PBEsol on HSE06 geometries predicts that the copper–nitrogen complex (Cu_i–N_O) in monoclinic HfO2 (No. 14) (charge -1, spin 1/2, on the O site with 4 Hf at a mean 2.20 Å, about C1 symmetry, nucleus: O with 4 Hf at 2.11 to 2.29 Å, 2.87 Å from the atom with the most spin) (remark: this charge is never the stable one) has an isotropic part of the ¹⁷O hyperfine tensor of -10.1 MHz, an anisotropic part b of the ¹⁷O hyperfine interaction (A∥ = a_iso + 2b) of -7.18 MHz, a CQ(¹⁷O) of -0.40 MHz and a local spin population from Voronoi analysis of 0.063 electrons. PBEsol ΔSCF on r²SCAN+rVV10 geometries predicts that a Ti atom (bonded to 4 Cl, and to 4 W of the surface) of intact adsorbed TiCl4 on bare W(110) (coverage 0.88 per nm²) (remark: not checked against measurements; at best metastable, as a reacted form is lower; less sure for a transition metal in a compound) has a XPS chemical shift of Ti 2p3/2 vs. Ti bonded to 4 Cl in TiCl4(g) (adsorbate-free surface work function added) of -5.24 eV. r²SCAN molecular dynamics gives the tellurium recoil atom in Sb2Te3 (tetradymite structure, bonded to 3 Sb, 140-atom cell at 0 K, at r2SCAN+rVV10's lattice, kicked along [-1 0.34 0.66 -0.45], 100° from pointing at a bonded neighbour, on a line that passes 1.7 Å from the Te atom 3.5 Å ahead) a maximum displacement of the primary knock-on atom after a recoil of 17.2 eV of 3.88 Å, a maximum displacement of the primary knock-on atom after a recoil of 20.6 eV of 3.90 Å, a maximum displacement of the primary knock-on atom after a recoil of 22.6 eV of 4.54 Å and a maximum displacement of the primary knock-on atom after a recoil of 24.8 eV of 5.79 Å. PBEsol on r²SCAN geometries predicts that vacancy-mediated platinum diffusion in NbC (No. 225) (on Nb's site, paired with a vacancy of Nb) (remark: the same calculation in r2SCAN missed its lab check; the ideal crystal is unstable in this method) has an extrinsic diffusion activation energy (fixed vacancy concentration) of 3.42 eV.